We ran DFT (r2SCAN) on a Ga atom (neighbours O at 1.81, 1.83, 1.84 and 1.86 Å; nearest metal Ga at 3.01 Å; 2.16 Å from the defect) at interstitial H (charge +1; as a hydroxyl; nearest metals Ga at 2.2 Å, Ga at 2.5 Å, In at 2.6 Å, Ga at 2.8 Å and Ga at 3.0 Å) in amorphous In-Ga mixed oxide with a molar In-to-Ga ratio of 1:5 (remark: not checked against measurements; a learned potential made the glass; without the cell's charged background, about 0.2 eV higher per unit of positive charge; with the core hole its sign may differ) and found that its Ga 1s BE shift (initial state only) vs. mean Ga BE of the defect-free film is -0.07 eV and its initial-state Ga 1s core-level binding energy shift relative to the same atom in the defect-free structure is 0.39 eV.
When polar orthorhombic (Pca21) Hf0.5Zr0.5O2 with Sr on 3.12% of the cation sites and compensating vacancies on 1.56% of the O sites (uniform switching through the tetragonal structure, (001) film, ε_biax = -2%, one quasirandom Zr16Hf15SrO63 cell) is calculated with r2SCAN+rVV10, the mean anion travel with respect to the cation sublattice is 0.545 Å and the effective charge of an anion over its travel is -2.04 e.